[r2SCAN+rVV10] BaAu2SiSe3S (P1), temperature: 600 K: phonon thermal conductivity (κ_ph) = 0.54 W/(m K), isotopically pure κ_ph = 0.54 W/(m K), lattice thermal conductivity at a crystallite size of 100 nm = 0.49 W/(m K), lattice thermal diffusivity = 0.35 mm²/s, volumetric specific heat at constant volume = 1.55 MJ/(m³ K), specific-heat-weighted anharmonic phonon linewidth in percent of frequency = 7.9
[r2SCAN meta-GGA] rhombohedral LaGaO3: thermal expansion coefficient along the a axis at 300 K = 6.2 ppm/°C, coefficient of linear thermal expansion (CLTE) parallel to b at 300 K = 6.2 ppm/°C, linear thermal expansion coefficient along the c axis at 300 K = 15.8 ppm/°C [expt.: LaGaO3 (orthorhombic, Pnma): linear thermal expansion coefficient 10.6 10⁻⁶/K (single crystal)]
[r2SCAN meta-GGA] LaF3 (P6_3/mmc): electronic dielectric constant = 2.76, ionic contribution to the dielectric constant = 13.6, n = 1.66, Δn = 0.009, sub-bandgap reflectance = 0.062, electronic polarizability α_e = 4.86 Å³ per formula unit [expt.: LaF3 (tysonite, P-3c1): refractive index 1.6 (single crystal)]
[r2SCAN meta-GGA] K2PtH6 (Fm-3m): electron Fröhlich coupling constant = 3.20, electron-polaron binding energy E_b = 103 meV, polaron effective mass m*_p (electron) = 1.1 m_e, average ħω_LO = 31 meV